First-principles data

Formula  System  Theory  Remark  Result
substrate-free HfO2 film 8 cation layers thick, cut parallel to the (111) plane of the cubic Fm-3m crystal  clean surface, symmetry-constrained  r2SCAN+rVV10  not checked against measurements; keeps its phase only while its symmetry is held  surface energy (mean of both faces) 1.34 J/m2; energy relative to the bulk monoclinic (P21/c) phase 433.5 meV per cation; energy above the lowest structure found for this film 45 meV per cation; magnitude of the difference between its faces' vacuum levels 0.00 eV
free-standing (100) slab of tetragonal (P42/nmc) Hf0.5Zr0.5O2 with 8 cation layers  Miller indices referred to a 3.6 × 3.6 × 5.2 Å cell, alternating Hf and Zr planes, 1 H2O adsorbed per 37 Å² cell on each surface  LDA on r2SCAN+rVV10 geometries  the same calculation in r2SCAN+rVV10 missed its lab check; it may have no barrier to the lower form; only metastable  surface energy (mean of both faces, relative to the crystal and free H2O at 0 K) 0.74 J/m2